First-principles data

| Formula | Method | Remark | Result |
|---|---|---|---|
| Nb_Mo-V_Te defect pair in a free-standing 2H-MoTe$_2$ monolayer | HSE06 | the spin is unsure; such sites, shapes and spins missed their lab check | net spin moment (charge +1) 2 μB |
| the reaction SiCl2CH2CHCH2* → CH2CHCH2* + SiCl2* on Si-terminated PtSi(011) (axes b < a < c) | RPBE//rev-vdW-DF2 | - | activation barrier from the adsorbed reactant 0.95 eV |